We ran r²SCAN on HSE06 geometries on Cr_{C} in cubic carbon in No. 227 (charge -1, spin 1/2, about D2d symmetry, nucleus: C with 3 C at 1.50 Å and 1 Cr at 1.78 Å, 1.78 Å from the atom with the most spin, mean of 4 alike) (remark: in a test radical the isotropic part was over 25% off the all-electron value) and found that its isotropic ¹³C hyperfine coupling a is -16.2 MHz and its axial ¹³C hyperfine coupling b (A∥ = a + 2b) is 0.80 MHz. We ran HSE on Nb_{Si} in 4H-silicon carbide (4H polytype, charge -1, spin 1, on the quasi-cubic site of Si, about C3v symmetry, nucleus: C with 3 Si at 1.85 Å and 1 Nb at 2.23 Å, 2.23 Å from the atom with the most spin) and found that its isotropic ¹³C hyperfine coupling a is -12.9 MHz, its axial ¹³C hyperfine coupling b (A∥ = a + 2b) is -0.09 MHz, its net spin on the atom (in its Voronoi cell) is 0.046 electrons, its net s spin on the atom (in its PAW sphere) is -0.004 electrons and its net p spin on the atom (in its PAW sphere) is -0.011 electrons.